## HfSF in P213, (201) surface
r2SCAN results
work function: 3.89 eV

## CoNi in I41/amd, (112) surface
r2SCAN results
work function: 4.99 eV

## (12-32)-oriented trigonal Y3NiRh2 surface in P-3m1, no spin
r2SCAN results
work function: 3.06 eV

## Sr2AlRhO6 in P63mc, (11-20) surface
r2SCAN results
work function: 5.64 eV

## Fe2Al2SiB6 in Cmmm, (081) surface
PBEsol results
work function: 4.54 eV

## (111)-oriented fluorite-type niobium dihydride surface
r2SCAN results
work function: 4.18 eV

## (100)-oriented tetragonal NdBiBr surface in P4/nmm
r2SCAN+rVV10 results
work function: 3.61 eV

## (001)-oriented monoclinic K2Cu3Se3 surface in C2/m
r2SCAN+rVV10 results
work function: 2.65 eV

## (0001)-oriented rhombohedral Zr2N surface in R-3m
r2SCAN+rVV10 results
work function: 4.67 eV

## (21-32)-oriented hexagonal Tm5Pb3Ge surface in P6_3/mcm
PBEsol results
work function: 3.57 eV

## MgRhIn in P42/mmc, (111) surface
r2SCAN results
work function: 3.92 eV

## (0001)-oriented trigonal Li5Al4 surface in P-3m1
r2SCAN results
work function: 2.67 eV

## (0001)-oriented trigonal tin ditelluride surface in P-3m1
r2SCAN+rVV10 results
work function: 5.18 eV

## (201)-oriented tetragonal NiAlSi surface in P4/nmm, no spin
r2SCAN results
work function: 4.71 eV

## (211)-oriented monoclinic Tm5As2S4 surface in P2/m
r2SCAN results
work function: 3.37 eV

## La9Cu4Pd5O18 in P4/mmm, (001) surface
r2SCAN results
work function: 4.56 eV